Calculated properties

PtY₂ (Pnma, no. 62), Ag_Pt center, 1 in 8 by OFR2 (remark: doubtful: it includes the strain energy of another functional's geometry) → ΔE_sub 2.28 eV
Fe₄TiZr₃H₄ (Fmm2, no. 42) by PET-OMat-S (machine-learned potential) → bulk modulus B 133 GPa
Ga₅YLa₄ (P4/mmm, no. 123), (110) surface plane, 5.2 Å film by DFT (r2SCAN) → vacuum work function 2.80 eV
MnBaPF (P4/nmm, no. 129), (100) surface plane, 7.9 Å film by DFT (PBEsol) → vacuum work function 2.86 eV
BiScSr₂O₆ (R3̄, no. 148), (112̄0) surface plane, 5.8 Å film by HSEsol (remark: doubtful: it includes the strain energy of another functional's geometry) → surface energy γ 1.12 J/m2
Ti₂HfSb (Cmcm, no. 63), (001) surface plane, 7.8 Å film by hybrid DFT (HSE06) (remark: doubtful: it includes the strain energy of another functional's geometry) → surface energy γ 1.95 J/m2
GaRu₄Ti₅ (P4/mmm, no. 123) by hybrid DFT (HSE06) (remark: doubtful) → N(E) within ~0.2 eV of EF 0.340 states/eV per atom
Sr2N2F (C2/c), (010) surface, 4.2 Å film by DFT (r2SCAN) → N(E) within ~0.2 eV of EF 0.851 states/eV per atom
Al₂Mo₂Ti, (100)-oriented slab, about 10 Å thick (on the ordered crystal's own axes) by hybrid DFT (HSE06) → vacuum work function 4.21 eV
YRhAu2 (I-4m2), (100) surface, 8.3 Å film by hybrid DFT (HSE06) (remark: doubtful: it includes the strain energy of another functional's geometry) → surface energy γ 1.31 J/m2
PdAg2GaF6 (P-1) by DFT (PBEsol) (remark: without LO-TO splitting) → top zone-centre optical mode 529 1/cm
HfZrSSe3 (Cm) by HSE06+D3 → mean interlayer distance 6.272 Å